At the DFT-HSE06 level, Ru1 Te6 V3 (R3̄) (remark: not the ground state) shows a calculated bandgap of 0.00 eV.

At the vdW-DF level, Ag4 Cu1(110) (C2/c) (8.7 Å film) shows a calculated bandgap of 0.00 eV.

At the DFT-PBEsol level, Ca4 Mg3(112̄0) (R3̄) (14.9 Å film) shows a calculated bandgap of 0.00 eV.

According to DFT-HSE06, the (110) surface of MgIrCoAl (F-43m) (8.4 Å film) has a calculated bandgap of 0.00 eV.